Calculated properties

DD-RSH-CAM predicts that Al on Cd's site in wurtzite CdSe (P63mc) (remark: this method missed its lab check) has a most positive stable charge of 1 e and a lowest charge state that is stable of 0.00 e.
PBE0-D3(BJ) gives gaseous [ZrF4]2 a permanent electric dipole moment of 0.01 D, a HOMO energy level of -12.19 eV, a computed HOMO/LUMO gap, ΔE_H-L of 10.36 eV, a ZPE of 46.1 kJ mol⁻¹, a standard molar entropy at 298 K of 497 J/(mol K) and a harmonic frequency of the mode with the highest IR intensity of 680 1/cm.
r²SCAN gives antipolar orthorhombic (Pbca) ZrO2 with Ni on 6.25% of the cation sites and compensating vacancies on 3.12% of the O sites (stress-free, one quasi-random Zr30Ni2O62 cell) (remark: not checked against measurements) an E − E_Pca2_1 of -4.1 meV per formula unit.
HSE gives interstitial Pt in beta-Si3N4 (P63/m) (charge +1, spin 1/2, about Ci symmetry) a total spin population on the N atoms of 0.29 electrons, a total spin population on the Pt atoms of 0.70 electrons and a total spin population on the Si atoms of 0.00 electrons.
rev-vdW-DF2 gives the reaction Co(EtCp)2(g) + 2/3 Si3H8(g) → CoSi2(s) + 2 cyclo[C(CHCH3)CHCHCHCH](g) + 11/3 H2(g) (remark: this method missed its lab check, putting depositions too far uphill) a ZPE-uncorrected reaction energy (electronic energies only) of 0.12 eV, a reaction Gibbs energy at 200 °C with all gaseous species at partial pressures of 1 bar of -2.60 eV, a reaction Gibbs energy at 300 °C with all gaseous species at partial pressures of 1 bar of -3.08 eV and a reaction Gibbs energy at 400 °C with all gaseous species at partial pressures of 1 bar of -3.57 eV.
B2GP-PLYP-D3(BJ)//ωB97X-D3(BJ) gives the gas-phase dissociation CoCp(CNMe) → CoCp + CNMe (CNMe: methyl isocyanide) (remark: not checked against measurements) a bond cleavage energy at 0 K of 2.23 eV.
r²SCAN predicts that an O atom (bonded to 4 In at 2.15 to 2.39 Å) in amorphous indium gallium zinc oxide with an atomic ratio of In:Ga:Zn = 4:1:1 (defect-free quenched configuration #4) (remark: such values missed their lab check; a learned potential made the glass) has a ¹⁷O quadrupole coupling constant (C_Q) of 2.77 MHz and an asymmetry η_Q of the quadrupole coupling tensor of 0.63.
HSE06 + one-dimensional multiphonon theory gives P on O's site in InGaZnO4 (P2/m) (with its cations ordered, on the O site with 3 In + 1 Zn neighbours at a mean 2.12 Å, net spin 1 μB at charge +6 and 0 μB at charge +5) (remark: it has rearranged away from the named sites; one charge is never the lowest (negative U); an unsure charge correction; from an extrapolated curve; other routes probably dominate; such values missed their lab check badly, and real capture can be far faster) a direct non-radiative multiphonon capture cross-section for electrons at 300 K, defect initially in charge state +6 of 2.3e-21 cm², a direct non-radiative multiphonon capture cross-section for electrons at 150 K, defect initially in charge state +6 of 1.5e-22 cm², a direct non-radiative multiphonon capture cross-section for electrons at 450 K, defect initially in charge state +6 of 4.1e-20 cm², an electron trapping coefficient at 300 K via direct multiphonon emission, trap charge state +6 prior to capture of 5.4e-14 cm³/s and an activation energy of the electron capture cross-section near 300 K, charge state +6 of 0.16 eV.